Computed values

single Ru adatom at a close-packed step of fcc Co(100) by transition-state theory on RPBE (remark: the same calculation in r2SCAN+rVV10 missed its lab check on barriers; the adatom is metastable, as it's lower once it enters or rearranges the surface) -> rate constant k(25 °C) per path for terrace hops 0.15 s⁻¹, rate constant k(100 °C) per path for terrace hops 69 s⁻¹, rate constant k(250 °C) per path for terrace hops 75000 s⁻¹, rate constant k(400 °C) per path for terrace hops 3.6e+06 s⁻¹
bare W(110), surface W atom (bonded to H and 10 W, and to C and Si of the adsorbate; 0.1 Å above the adsorbate-free surface's top heavy atom) beside reacted SiMe3(NHSiMe3) (split into C5H16NSi2 (on W) and CH3 (on W)), coverage 0.88 per nm² by r2SCAN on r2SCAN+rVV10 geometries (remark: other products may be lower) -> ground-state Bader charge of W 0.12 e, Bader charge on core-ionised W, counting the hole's positive charge -0.49 e
VSi2 (P6222), (10-10) surface, outer planes as cut: Si/V2/Si/Si2 at depths of 0.0/0.7/1.4/2.0 Å by optB88-vdW//rev-vdW-DF2 (remark: not checked against measurements) -> work function φ 4.53 eV; vs observed: VSi2 (P6222): work function = 3.2 eV (298 K)
amorphous InGaZnO4 of low density (5.53 g/cm³), O atom (neighbours In at 2.09 Å (which has 6 O), In at 2.09 Å (6 O), In at 2.16 Å (6 O)), defect-free, quenched sample 3, 1 eV broadening, energy scale calibrated to ZnO's measured peak by r2SCAN with half a core hole (remark: not checked against measurements; a learned potential made the glass) -> X-ray absorption cross-section σ at O K-edge peak 1 of 3 1.48 Mb, cross section at the 2nd of 3 maxima in the O K-edge NEXAFS 0.97 Mb, maximum cross-section of the 3rd of 3 peaks in the O K-edge absorption spectrum 0.43 Mb
rocksalt MgO with 1 Mg replaced by Be in a supercell of 16 formula units, +2% biaxially strained (001) film, Cm structure by r2SCAN+rVV10 (remark: not checked against measurements) -> elastic strain energy relative to the stress-free state 13.6 meV per formula unit, average in-plane stress (tensile positive) 5.7 GPa
fragmentation of gaseous CoCl(OH) into CoCl and OH⁻ upon electron capture by CCSD(T)//ωB97X-D3(BJ) (remark: not checked against measurements; spin-contaminated) -> thermodynamic threshold energy at 0 K 2.63 eV
gas-phase reaction SeMeCl → SeCl + Me by a collision-limit estimate on CCSD(T)//PBE0-D3(BJ) (remark: not checked against measurements) -> upper bound on log10(k∞/s⁻¹) at 200 °C -11.2, upper bound on log10(k∞/s⁻¹) at 300 °C -6.2, upper bound on log10(k∞/s⁻¹) at 400 °C -2.8
amorphous In-Ga-Zn oxide (In:Ga:Zn = 2:3:1), In atom (neighbours O at 2.05, 2.09, 2.17, 2.22 and 2.23 Å; nearest metal Ga at 3.08 Å; 4.29 Å from the defect) at an O vacancy (charge +1; the missing O was bonded to 2 Ga and 1 Zn; nearest metals Ga at 1.8 Å, Ga at 1.8 Å, Zn at 2.7 Å, Ga at 3.5 Å and Zn at 3.5 Å) by HSE06 on r2SCAN geometries (remark: not checked against measurements; a learned potential made the glass; this method's Ga and In couplings were 30 to 70% too small in two measured radicals; the isotropic part lacks core polarization; this form is never the stable one in HSE06) -> ¹¹⁵In isotropic hyperfine coupling constant -32.3 MHz, ¹¹⁵In HFCC (smallest-magnitude principal component) -31.7 MHz, ¹¹⁵In HFCC (intermediate-magnitude principal component) -32.1 MHz, ¹¹⁵In hyperfine coupling tensor principal component (largest in magnitude) -33.2 MHz
brookite TiO₂(100) (Pbca, free-standing slab, 2 cation layers), Miller indices referred to a 9.2 × 5.4 × 5.1 Å cell, clean surface by r2SCAN+rVV10 (remark: not checked against measurements; the film left that phase as it relaxed, and what it became depends on the search) -> effective coordination number (ECN) in cation layer 1 from the surface, top and bottom averaged 4.3
polar orthorhombic (Pca21) Hf₀.₇₅Zr₀.₂₅O₂ with Sr on 3.12% of the cation sites and compensating vacancies on 1.56% of the O sites, fully relaxed (zero stress), one Hf₂₃Zr₈SrO₆₃ SQS realization, single ferroelectric domain, Voigt axes 1 ∥ long lattice vector and 3 ∥ P counted from fluorite by r2SCAN+rVV10 (remark: not checked against measurements) -> elastic stiffness constant C11 383 GPa, elastic stiffness constant C22 383 GPa, elastic stiffness constant C33 378 GPa, elastic stiffness constant C23 124 GPa, elastic stiffness constant C13 115 GPa, elastic stiffness constant C12 148 GPa
diamond cubic elemental silicon (Fd3̄m), C–In complex (Cᵢ–In_Si), charge 0, spin 1/2, about Cs symmetry, nucleus: Si with 4 Si at 2.32 to 2.36 Å, 3.36 Å from the atom with the most spin, mean of 2 alike by PBEsol on HSE06 geometries (remark: sensitive to the k-mesh) -> integrated spin magnetization in the atom's Voronoi volume 0.019 electrons
HF-induced Ge-Ge bond breaking in GeF₃-GeH₃ (a germanium cluster model) in water, 3 added explicit waters, c(etchant) = 1 mol/L, along the associative path by ωB97M-V/SMD//B3LYP-D4 (remark: this method missed its lab check) -> complexation free energy at 25 °C (reactant complex minus separated reactants) 29.4 kJ/mol, Gibbs free energy of the intermediate (adduct) relative to the separated reactants at 25 °C 17.1 kJ/mol, Gibbs energy of the second transition state relative to the separated reactants (Ge-O forms, Ge-Ge breaks and H transfer, 25 °C) 185.6 kJ/mol, Gibbs free energy of the product complex relative to the separated reactants at 25 °C 23.0 kJ/mol
gaseous BrCN⁺, doublet, cation of: cyanogen bromide by ωB97X-D3(BJ) -> ZPE 0.209 eV
cuprite (dicopper oxide), vacancy–N complex (v_O–N_O), charge -1, atom: O with 4 Cu at 1.84 to 1.95 Å, 3.4 Å from the defect by HSE06 ΔSCF on r2SCAN geometries (remark: such values missed their lab check) -> O 1s core-level binding energy shift from the defect-free crystal -0.83 eV
neutral Ca atom interacting with a neutral Ga atom in vacuum, lowest-energy state found, separate α and β spatial orbitals by scalar-relativistic r2SCAN -> ⟨S²⟩ value at R = 0.2 Å 3.76, ⟨S²⟩ value at R = 0.25 Å 3.76, ⟨S²⟩ value at R = 0.3 Å 0.75, ⟨S²⟩ value at R = 0.35 Å 0.75, ⟨S²⟩ value at R = 0.4 Å 0.75, ⟨S²⟩ value at R = 0.45 Å 0.75
ScHBr₂* dissociation to ScBr₂* + H* on the Al₃Sc(111) surface exposing both Al and Sc by r2SCAN+rVV10//rev-vdW-DF2 (remark: the same calculation in rev-vdW-DF2 missed its lab check) -> energy barrier for the surface reaction from the adsorbed initial state 0.20 eV